the fragmentation of surface-bound MoO(NH3) into surface-bound MoO and NH3 on the (001) face of beta-Mo2N terminated by molybdenum and nitrogen was studied in r2SCAN+rVV10//rev-vdW-DF2 (remark: the same calculation in rev-vdW-DF2 missed its lab check), where its activation barrier from the adsorbed reactant equals 1.19 eV.
Within harmonic transition-state theory on optB88-vdW//rev-vdW-DF2, Al(CH3)Br* → Al(CH3)* + Br* on Mo(111) (remark: the same calculation in rev-vdW-DF2 missed its lab check on barriers) is found to have a log10 of the forward rate constant in s⁻¹ (200 °C) of 11.3, a log10 of the forward rate constant in s⁻¹ (300 °C) of 11.5, a log10 of the forward rate constant in s⁻¹ (400 °C) of 11.6 and a log10 of the backward rate constant in s⁻¹ (300 °C, per site at unit coverages) of 8.0.
Within PBEsol on r2SCAN+rVV10 geometries, a (111)-cut slab of r-phase (R3) HfO2 with 5 cationic layers and vacuum on both sides (indexed on a 5.1 × 5.1 × 5.1 Å cell, in-plane lattice relaxed, with areas as cut, bare, faces named by its polarization as cut) (remark: not checked against measurements; the film left that phase as it relaxed, and what it became depends on the search) is found to have an excess energy per surface area (mean of both faces, relative to the crystal) of 0.935 J/m², an energy relative to the bulk monoclinic (P21/c) phase of 449.6 meV per cation and a vacuum level at the polarization's positive face minus that at its negative face of -2.18 eV.
Within PBE0-D3(BJ)//ωB97X-D3(BJ), the gas-phase dissociative electron attachment e⁻ + IrCl(OH) → IrCl + OH⁻ (remark: not checked against measurements) is found to have a thermochemical threshold energy at 0 K of 2.22 eV.
Bis(ethylcyclopentadienyl)ruthenium adsorbed on a full inhibitor layer of acetylacetone (enol) (bound by Hacac → C5H7O2* + H*; 0.7 per nm²) on amorphous SiO2 surface with an OH density of 4.1 nm⁻² (1.45 nm² surface unit cell) was studied in r2SCAN+rVV10 (remark: not checked against measurements; one patch of a glass that a learned potential made; the slab has a lower form), where its molecular adsorption energy (negative if bound) equals -1.05 eV.
C at the Σ11 (113)[1-10] symmetric tilt grain boundary in fcc Cu (one solute atom per 0.85 nm²) was studied in r²SCAN (remark: this method missed its lab check), where its segregation energy from an interstitial site in bulk Cu (negative if bound) (most stable site) equals -0.76 eV.
Within transition-state theory on r2SCAN+rVV10 (no better than guessing on published processes), the initial uptake of (ethylcyclopentadienyl)(pyrrolyl)ruthenium after the inhibitor acetylacetone (enol) (100 Pa; a layer with a one-molecule gap in each cell wherever it stays) on clean Ru(0001) vs. methylated amorphous SiO2 as a proxy for SiOCH, with Si-CH3 and OH densities of 2.8 and 1.4 nm⁻² (precursor gas at 10 Pa) (remark: this method missed its lab check on sticking probabilities; first steps on ideal surfaces, not a film's selectivity; one patch of a glass that a learned potential made; the limits are for a further step that takes 1 s or no time; the slab may have a lower form; this approach missed its lab check on selectivity; uptake on Ru(0001) is rough) is found to have a lower limit of log10 of the uptake rate on Ru(0001) over that on SiOCH (150 °C) of 12.4, a lower limit of log10 of the uptake rate on Ru(0001) over that on SiOCH (250 °C) of 6.8, a lower limit of log10 of the uptake rate on Ru(0001) over that on SiOCH (350 °C) of 3.1, a upper limit of log10 of the uptake rate on Ru(0001) over that on SiOCH (150 °C) of 13.9, a upper limit of log10 of the uptake rate on Ru(0001) over that on SiOCH (250 °C) of 11.4 and a upper limit of log10 of the uptake rate on Ru(0001) over that on SiOCH (350 °C) of 9.6.
Within LAK on r2SCAN geometries, an O vacancy (charge +1; the missing O was bonded to 3 In; nearest metals In at 2.1 Å, In at 2.3 Å, In at 2.5 Å, Ga at 3.2 Å and Zn at 3.6 Å) in low-density a-InGaZnO4 model with ρ = 4.75 g·cm⁻³ (remark: not checked against measurements; a learned potential made the glass; it may ionize in a larger cell; this form is never the stable one in HSE06) is found to have a standard deviation of the whole ESR pattern from In, Ga and H hyperfine splittings of 178.5 mT, a standard deviation of the whole ESR pattern from In, Ga and H hyperfine splittings (without the nucleus that adds most) of 105.9 mT and a participation ratio of the spin (as a share of a cell of about 170 atoms) of 0.209.
An O atom (bonded to 2 In and 2 Zn at 2.01 to 2.22 Å) in a-InGaZnO (In:Ga:Zn = 1:1:4) (pristine, quenched model 1) was studied in r²SCAN (remark: such values missed their lab check; a learned potential made the glass), where its quadrupole coupling C_Q of ¹⁷O equals 2.13 MHz and its field-gradient asymmetry η equals 0.48.
the reactant complex of the gas-phase reaction CH3C(O)OH + SiH(OSiH3)3 → H2 + Si(OSiH3)3(OC(O)(CH3)) (singlet; second reactant: a molecular model of a hydride; surface modeled: silica) was studied in PBE0-D3(BJ)//ωB97X-D3(BJ) (remark: not checked against measurements), where its enthalpy at 298 K relative to the separated reactants equals -31.0 kJ/mol.
C2H6 adsorbed on β-Si3N4(0001) with 6.0 NH2 and 6.0 NH per nm² (coverage 0.67 per nm², intact) was studied in rev-vdW-DF2//r2SCAN+rVV10 (remark: not checked against measurements), where its adsorption energy (negative if bound) equals -0.19 eV.
an antiparallel bilayer of PtSe2 midway between AbC AcB and AbC BaC stacking (under a vertical pressure of 2 GPa, sites lettered from the bottom, anions in capitals) was studied in r2SCAN+rVV10 (remark: not checked against measurements), where its energy (enthalpy) relative to AbC AcB stacking equals 44.47 meV per unit cell and its interlayer spacing between the facing atomic planes equals 2.849 Å.
Within r2SCAN+rVV10, the reaction SiH2Cl2(g) → SiH2Cl* + Cl* (dissociative adsorption; the two halves go to facing atoms of two dimer rows) at whichever two nearby dimer atoms give the lowest path (bare Ge and bare Ge) on clean Ge(001)-2×1, strained by −3.0% in its plane (2.41 nm² cell) (remark: this method missed its lab check on barriers; no saddle was found; the barrier from the intact adsorbed state is unknown) is found to have an activation barrier (from the start of the path) of 0.00 eV.
an O vacancy with added 2 F near the interface of SiO2 on the polar faces of 4H-SiC (0.9 Å into a-SiO2 from interface 1 (a-SiO2 on Si-face (0001) 4H-SiC)) was studied in HISS (remark: one site in one model; not checked against measurements), where its passivation reaction energy (negative if exothermic) exchanging atoms with F2 molecules (Fermi level at mid-gap of 4H-SiC) equals -8.20 eV and its passivation reaction energy (negative if exothermic) from 2 HF, releasing H2 (Fermi level at mid-gap of 4H-SiC) equals -2.12 eV.
the aqueous conversion of [Ru(C2H7NO)2(H2O)2]³⁺ (octahedral, doublet, ligand bound by 2 alcohol OH and 2 amine N, protonated at coordinated alcohol O ×2) to [Ru(C2H7NO)2(H2O)3]³⁺ (octahedral, doublet, ligand bound by 1 alcohol OH and 2 amine N, protonated at alcohol O and coordinated alcohol O) (balanced by liquid water; ligand, in any protonation state: ethanolamine) was studied in ωB97M-V/SMD//B3LYP-D4 with 12 explicit outer waters and a learned potential's vibrations (remark: not checked against measurements; unsure by about 10 kJ/mol; a structure keeps a stray imaginary mode), where its standard Gibbs energy change at 25 °C equals 37.0 kJ/mol.
intralayer interstitial C in free-standing monolayer SnS2 (1T phase) was studied in HSE (remark: the same atoms are lower as another defect; such sites, shapes and spins missed their lab check), where its net spin moment (charge -2) equals 0.0 μB, its distance from the C atom to its nearest neighbour, S (charge -2) equals 1.75 Å and its Bader charge of the C atom (charge -2) equals -0.79 e.
The reaction Cl* + H* → HCl(g) (recombinative desorption) with one atom from each of two neighbouring top atoms that aren't dimerised (GeH-Cl and GeH-H) on otherwise H-covered Si(001)-2×1, with its top three layers of Ge (2.36 nm² cell) was studied in RPBE//r2SCAN+rVV10 (remark: not checked against measurements), where its reaction energy (to the separated products) equals 0.02 eV, its reaction energy (to the adsorbed products, before desorption) equals 0.10 eV and its desorption energy of the gaseous product equals -0.08 eV.
the transition state of the gas-phase oxidative addition Mo(CH2CHCH2)Cp(CO) + Si2H6 → Mo(CH2CHCH2)(SiH3)2Cp(CO) (step 2 of the 2-step path with 2S+1 = 1) was studied in ωB97X-D3(BJ), where its magnitude of the imaginary frequency equals 149 cm-1, its C-Si distance (additional bond between the two reactants) equals 2.75 Å, its C-Si Mayer bond order (additional bond between the two reactants) equals 0.13 and its total Hirshfeld charge on the first reactant's atoms equals 0.31 e.
Within optB88-vdW//r2SCAN+rVV10, the reaction [C5H14NSi]* + Hf(NMe2)4 → NMe2* + [C5H14NSi]Hf(NMe2)3* (Hf(NMe2)4 = tetrakis(dimethylamido)hafnium) at a full inhibitor layer of (dimethylamino)trimethylsilane (bound by SiMe3(NMe2) → SiC5H14N* + ½ H2; 2.0 per nm²) on clean Co(0001) (1.47 nm² surface unit cell) (remark: not checked against measurements; a structure isn't fully relaxed; from a constrained structure, not a true saddle) is found to have a transition-state energy (relative to the separated reactants) of 1.17 eV and an activation barrier (from the adsorbed state) of 2.28 eV.
CH3C(CH2)C(CH2)(CH3)O adsorbed on Ru(10-11) was studied in RPBE//rev-vdW-DF2 (remark: the same calculation in rev-vdW-DF2 missed its lab check), where its formation energy (against CH4(g), H2O(g) and H2(g)) equals 6.39 eV.
Within r2SCAN+rVV10, a free-standing (001) film of 6 cation layers cut from tetragonal (P42/nmc) Hf0.5Zr0.5O2 (indexed on a 3.6 × 3.6 × 5.2 Å cell, Hf and Zr in alternate planes, with 1 × (O replaced by 2 Cl) on each face per 26 Å² cell) (remark: not checked against measurements; the film left that phase as it relaxed, and what it became depends on the search) is found to have a mean bond length of O bound to 4 cations (at the surface) of 2.18 Å and a mean Bader charge of O bound to 4 cations (at the surface) of -1.34 e.
The reaction O-H* + HfCp2Cl2 → O-Hf(C5H5)Cl2* + CpH (HfCp2Cl2 = dichlorobis(cyclopentadienyl)hafnium) on amorphous WO3 slab with a surface OH density of 4.1 per nm², modeling the native oxide on tungsten (1.46 nm² surface unit cell) was studied in rev-vdW-DF2//r2SCAN+rVV10 (remark: r2SCAN+rVV10 missed its lab check on barriers; a lower path may exist; one patch of a glass that a learned potential made), where its activation barrier (from the adsorbed state) equals 1.25 eV and its transition-state energy (relative to the separated reactants) equals 0.36 eV.
the gas-phase ligand exchange ScCp2Cl + AlH3 → ScHCp2 + AlH2Cl was studied in ωB97X-D3(BJ), where its reaction entropy at 298 K and 1 bar equals 11.6 J/(mol K) and its zero-point contribution to the reaction enthalpy equals -0.6 kJ/mol.
Within r2SCAN+rVV10, the reaction Cl* + H* → HCl(g) (recombinative desorption) at neighbouring atoms of two dimers in one row (Si-Cl and Si-H) on otherwise clean Si(001)-2x1, the first atom's dimer partner being one Sb atom (surface cell area 2.36 nm²) (remark: the saddle may be that of another motion) is found to have a zero-point correction to the activation barrier of -0.06 eV.
Within PBE0-D3(BJ) on a saddle from the learned potential OrbMol-v2, the reaction NbI5(g) + Si2H6(g) → Nb(SiH3)I4(g) + SiH3I(g) (remark: not checked against measurements; DFT didn't confirm this saddle) is found to have a transition-state electronic energy relative to the separated reactants (singlet path) of 88.4 kJ/mol.
the AlH(CH3)2F* + TiF3* ⟶ Ti(CH3)F3* + AlH(CH3)F* step at the Al-terminated γ-TiAl (110) slab was studied in harmonic transition-state theory on r2SCAN+rVV10//rev-vdW-DF2 (remark: the same calculation in rev-vdW-DF2 missed its lab check on barriers; the energy of spin polarization is rev-vdW-DF2's; the barrier may be too low, as DFT didn't follow the whole path; the slab's lower magnetic state isn't used), where its log10 of the forward rate constant in s⁻¹ (200 °C, per site at unit coverages) equals 8.6, its log10 of the forward rate constant in s⁻¹ (300 °C, per site at unit coverages) equals 8.9 and its log10 of the forward rate constant in s⁻¹ (400 °C, per site at unit coverages) equals 9.2.
SiIN(CH3)2* → N(CH3)2* + SiI* on Si-terminated tetragonal MoSi2(112) was studied in harmonic transition-state theory on RPBE//rev-vdW-DF2, where its log10 of the forward rate constant in s⁻¹ (200 °C) equals 12.2, its log10 of the forward rate constant in s⁻¹ (300 °C) equals 12.3 and its log10 of the forward rate constant in s⁻¹ (400 °C) equals 12.5.
Within transition-state theory on rev-vdW-DF2//r2SCAN+rVV10, the reaction CH3SO3* → CH3* + SO2* + O* at a full inhibitor layer of methanesulfonic acid (bound by MeSO3H → CH3SO3* + ½ H2; 6.1 per nm²) on clean W(110) (1.48 nm² surface unit cell) (remark: r2SCAN+rVV10 missed its lab check on layers' densities and losses; faster ways of decomposing weren't searched; other bonds change too; the product can fall back, so it assumes a further step that takes 1 s; the products may lie far above their lowest places; with estimated vibrations) is found to have a log10 of the net rate per site in s⁻¹, ignoring competing reactions (150 °C) of -10.7, a log10 of the net rate per site in s⁻¹, ignoring competing reactions (250 °C) of -8.6, a log10 of the net rate per site in s⁻¹, ignoring competing reactions (350 °C) of -7.2 and a log10 of the net rate per site in s⁻¹, ignoring competing reactions (450 °C) of -6.2.
the reaction CH3CH(CH3)NC(CH3)NC(CH)CH3* → CH3CH(CH3)NC(CH3)N* + CH3CCH* on Co/Si-terminated CoSi(100) was studied in r2SCAN+rVV10//rev-vdW-DF2 (remark: not checked against measurements; the slab's lower magnetic state isn't used), where its reaction energy (each species adsorbed separately) equals -0.04 eV.
CH3CH2OH* → CH3CH2O* + H* on Rh(111) was studied in r2SCAN+rVV10//rev-vdW-DF2 (remark: the same calculation in rev-vdW-DF2 missed its lab check; the slab's lower magnetic state isn't used), where its activation barrier from the adsorbed reactant equals 0.84 eV and its energy of the transition state relative to the gas-phase reactant equals -0.10 eV.
Within LAK on r2SCAN geometries, an O atom (bonded to 2 In and 2 Zn; 2.86 Å from the defect) at an O vacancy (charge 0; the missing O was bonded to 2 In and 1 Zn; nearest metals Zn at 1.7 Å, In at 1.7 Å, In at 2.1 Å, In at 3.2 Å and In at 3.4 Å) in amorphous In-Zn-O with In:Zn = 1:1 (remark: such values missed their lab check; a learned potential made the glass) is found to have a quadrupole coupling C_Q of ¹⁷O of 1.91 MHz.
The etch step (*Si)GeH2F + HCl(g) → *SiH + GeH2ClF(g) (HCl breaking the last Ge-Si back bond) on H/Si(111) at a coverage of one H on every top-layer Si atom (1.15 nm² supercell) was studied in HSE06-D3(BJ)//r2SCAN+rVV10 with a ωB97M-V cluster correction (remark: r2SCAN+rVV10 missed its lab check on barriers), where its activation barrier (from the adsorbed state) equals 1.78 eV, its transition-state energy (relative to the separated reactants) equals 1.47 eV and its reverse barrier (from the adsorbed products) equals 1.92 eV.